Formula  Space group  Case  Theory  Remark  Result
Cu2SnCl6  R3  +3% biaxial strain in the (0001) plane, other dimensions held  r2SCAN+D3(BJ)  without LO-TO splitting  highest zone-center phonon frequency 280 cm-1
Ta4Au  I4/m  biaxially strained by +2% in the (110) plane, cell otherwise fixed  PBEsol  -  density of states within about 0.2 eV of the Fermi level 0.890 states/eV per atom; energy relative to the unstrained cell 19.41 meV/atom; mean in-plane stress, positive in tension 8.409 GPa
In3Ga3As2Sb4  Pmm2  -  PET-OMAD-S (machine-learned potential)  -  formation energy -0.1 eV/atom
Al4GaN3O3  Pmm2  -  r2SCAN50  -  volume 11 Å³/atom